gaseous (CF3)2C=CH2, name: hexafluoroisobutene by ωB97M-V//ωB97X-D3(BJ) => change in cation energy upon geometry optimization from the neutral structure -0.45 eV